DFT results

crystal & space group & case & functional & remark & surface energy per unit area [J/m²] \\
\hline
Mg3Ga & P-6m2 & (11-20) surface, 4.8 Å film & MACE-MPA-0 (machine-learned potential) & - & 0.7 \\
Al2In3PAs4 & Imm2 & (1 0 0) slab, 6.2 Å thick film & r²SCAN+D3(BJ) & - & 0.9 \\
Pd4Cu5 & Immm & (001) surface, 10.6 Å film & HISS & doubtful: it includes the strain energy of another functional's geometry & 1.5 \\
intermetallic Au3Ag4 & Immm & (0 1 0) slab, 10.2 Å thick film & HSE12s & doubtful: it includes the strain energy of another functional's geometry & 0.9 \\
YInBi2 & P4/mmm & (110) surface, 5.9 Å film & OFR2 & doubtful: it includes the strain energy of another functional's geometry & 0.5 \\
intermetallic Ti6CoCu5 & C2/m & (0 0 1) slab, 18.9 Å thick film & MACE-MPA-0 (machine-learned potential) & - & 1.6 \\
intermetallic CaAu2Al & Pnma & (1 0 0) slab, 7.5 Å thick film & DFT (LDA) & doubtful: it includes the strain energy of another functional's geometry & 1.5 \\
indium gallium aluminum phosphide InGa3Al2P6 & C2 & (1 0 0) slab, 11.7 Å thick film & DFT-HSE06 & - & 0.9 \\
hafnium zirconium titanium nitride HfZr2TiN4 & P3m1 & (11-20) slab, 4.6 Å thick film & DFT-PBEsol & - & 2.8 \\
magnesium zirconium nitride MgZrN2 & Pnma & (1 0 0) slab, 9.6 Å thick film & optB86b-vdW & doubtful: it includes the strain energy of another functional's geometry & 1.6 \\
intermetallic Ti4Ru5Sn & P4/mmm & (1 0 1) slab, 9.0 Å thick film & vdW-DF3-opt1 & doubtful: it includes the strain energy of another functional's geometry & 2.9 \\
intermetallic MgPd8 & I4/mmm & (1 0 0) slab, 8.2 Å thick film & DFT-PBEsol & - & 2.0 \\